First-principles data

r2SCAN with spin-orbit coupling predicts that PbCs2Se2 (space group Pm, No. 6) has a spin splitting at the top of the valence band with the r2SCAN meta-GGA of 17 meV, a valence-band-edge Rashba constant calculated with r²SCAN of 0.29 eV Å, a single-axis spin fraction at the valence band edge in r²SCAN of 96 %, a r²SCAN spin-splitting energy ΔE at the CBM of 88 meV and a Rashba coupling strength αR at the bottom of the conduction band in r2SCAN of 1.07 eV Å.
r2SCAN with spin-orbit coupling gives CuNaTe (space group P4/nmm, No. 129) a spin splitting at the top of the valence band with the r2SCAN meta-GGA of 0.000 meV, a valence-band-edge Rashba constant calculated with r²SCAN of 0.00 eV Å, a r²SCAN spin-splitting energy ΔE at the CBM of 0.000 meV, a Rashba coupling strength αR at the bottom of the conduction band in r2SCAN of 0.00 eV Å and a valence-band-edge valley splitting calculated with r²SCAN of 0.000 meV.
r2SCAN with spin-orbit coupling gives TaPbBrF6 (space group Cm, No. 8) a spin splitting at the top of the valence band with the r2SCAN meta-GGA of 141 meV, a r²SCAN spin-splitting energy ΔE at the CBM of 719 meV and a valence-band-edge valley splitting calculated with r²SCAN of 141 meV.
r2SCAN with spin-orbit coupling predicts that Bi2PbS4 (space group R-3m, No. 166) has a spin splitting at the top of the valence band with the r2SCAN meta-GGA of 0.000 meV, a valence-band-edge Rashba constant calculated with r²SCAN of 0.00 eV Å, a r²SCAN spin-splitting energy ΔE at the CBM of 0.000 meV, a Rashba coupling strength αR at the bottom of the conduction band in r2SCAN of 0.00 eV Å and a valence-band-edge valley splitting calculated with r²SCAN of 0.000 meV.
r2SCAN with spin-orbit coupling predicts that Ca2HgAsP (space group Cmc21) has a spin splitting at the top of the valence band with the r2SCAN meta-GGA of 2 meV, a valence-band-edge Rashba constant calculated with r²SCAN of 0.23 eV Å, a single-axis spin fraction at the valence band edge in r²SCAN of 93 %, an overall proportion of VBM spin polarization along one axis from r2SCAN of 92 % and a r²SCAN spin-splitting energy ΔE at the CBM of 1 meV.
r2SCAN with spin-orbit coupling predicts that AgRbTe (space group P4/nmm, No. 129) has a spin splitting at the top of the valence band with the r2SCAN meta-GGA of 0.000 meV, a valence-band-edge Rashba constant calculated with r²SCAN of 0.00 eV Å, a r²SCAN spin-splitting energy ΔE at the CBM of 0.000 meV, a Rashba coupling strength αR at the bottom of the conduction band in r2SCAN of 0.00 eV Å and a valence-band-edge valley splitting calculated with r²SCAN of 0.000 meV.
r2SCAN with spin-orbit coupling gives TlNaSe2 (space group I4/mcm, No. 140) a spin splitting at the top of the valence band with the r2SCAN meta-GGA of 0.000 meV, a valence-band-edge Rashba constant calculated with r²SCAN of 0.00 eV Å, a r²SCAN spin-splitting energy ΔE at the CBM of 0.000 meV, a Rashba coupling strength αR at the bottom of the conduction band in r2SCAN of 0.00 eV Å and a valence-band-edge valley splitting calculated with r²SCAN of 0.000 meV.
r2SCAN with spin-orbit coupling predicts that Bi2Au3K2Cs (space group R-3m, No. 166) has a spin splitting at the top of the valence band with the r2SCAN meta-GGA of 0.000 meV, a valence-band-edge Rashba constant calculated with r²SCAN of 0.00 eV Å, a r²SCAN spin-splitting energy ΔE at the CBM of 0.000 meV, a Rashba coupling strength αR at the bottom of the conduction band in r2SCAN of 0.00 eV Å and a valence-band-edge valley splitting calculated with r²SCAN of 0.000 meV.
r2SCAN with spin-orbit coupling predicts that Tl2CdThSe4 (space group P2/m) has a spin splitting at the top of the valence band with the r2SCAN meta-GGA of 0.000 meV, a valence-band-edge Rashba constant calculated with r²SCAN of 0.00 eV Å, a r²SCAN spin-splitting energy ΔE at the CBM of 0.000 meV, a Rashba coupling strength αR at the bottom of the conduction band in r2SCAN of 0.00 eV Å and a valence-band-edge valley splitting calculated with r²SCAN of 0.000 meV.
r2SCAN with spin-orbit coupling gives H3OPbI3 (space group R3, No. 146) a spin splitting at the top of the valence band with the r2SCAN meta-GGA of 7 meV, a valence-band-edge Rashba constant calculated with r²SCAN of 0.09 eV Å, a single-axis spin fraction at the valence band edge in r²SCAN of 44 %, an overall proportion of VBM spin polarization along one axis from r2SCAN of 42 % and a r²SCAN spin-splitting energy ΔE at the CBM of 19 meV.
r2SCAN with spin-orbit coupling gives Pb2TlS2F (space group P3m1, No. 156) a spin splitting at the top of the valence band with the r2SCAN meta-GGA of 23 meV, a valence-band-edge Rashba constant calculated with r²SCAN of 0.60 eV Å, a single-axis spin fraction at the valence band edge in r²SCAN of 50 %, a r²SCAN spin-splitting energy ΔE at the CBM of 29 meV and a Rashba coupling strength αR at the bottom of the conduction band in r2SCAN of 0.48 eV Å.
r2SCAN with spin-orbit coupling predicts that CaSr4BaO6 (space group Pmmm, No. 47) has a spin splitting at the top of the valence band with the r2SCAN meta-GGA of 0.000 meV, a valence-band-edge Rashba constant calculated with r²SCAN of 0.00 eV Å, a r²SCAN spin-splitting energy ΔE at the CBM of 0.000 meV, a Rashba coupling strength αR at the bottom of the conduction band in r2SCAN of 0.00 eV Å and a valence-band-edge valley splitting calculated with r²SCAN of 0.000 meV.
r2SCAN with spin-orbit coupling gives CuI (space group P4/nmm) a spin splitting at the top of the valence band with the r2SCAN meta-GGA of 0.000 meV, a valence-band-edge Rashba constant calculated with r²SCAN of 0.00 eV Å, a r²SCAN spin-splitting energy ΔE at the CBM of 0.000 meV, a Rashba coupling strength αR at the bottom of the conduction band in r2SCAN of 0.00 eV Å and a valence-band-edge valley splitting calculated with r²SCAN of 0.000 meV.
r2SCAN with spin-orbit coupling gives AlKTe2 (space group I-42d, No. 122) a spin splitting at the top of the valence band with the r2SCAN meta-GGA of 15 meV, a valence-band-edge Rashba constant calculated with r²SCAN of 0.27 eV Å, a single-axis spin fraction at the valence band edge in r²SCAN of 50 %, a r²SCAN spin-splitting energy ΔE at the CBM of 0.000 meV and a Rashba coupling strength αR at the bottom of the conduction band in r2SCAN of 0.03 eV Å.
r2SCAN with spin-orbit coupling predicts that rhombohedral germanium(II) telluride has a spin splitting at the top of the valence band with the r2SCAN meta-GGA of 147 meV, a r²SCAN spin-splitting energy ΔE at the CBM of 40 meV, a Rashba coupling strength αR at the bottom of the conduction band in r2SCAN of 1.05 eV Å, a proportion of conduction band edge spin polarization along one axis, r2SCAN meta-GGA of 85 % and a r2SCAN overall share of conduction-band-edge spins along a single axis of 50 %.
r2SCAN with spin-orbit coupling gives InLuNa2O4 (space group C2/m, No. 12) a spin splitting at the top of the valence band with the r2SCAN meta-GGA of 0.000 meV, a valence-band-edge Rashba constant calculated with r²SCAN of 0.00 eV Å, a r²SCAN spin-splitting energy ΔE at the CBM of 0.000 meV, a Rashba coupling strength αR at the bottom of the conduction band in r2SCAN of 0.00 eV Å and a valence-band-edge valley splitting calculated with r²SCAN of 0.000 meV.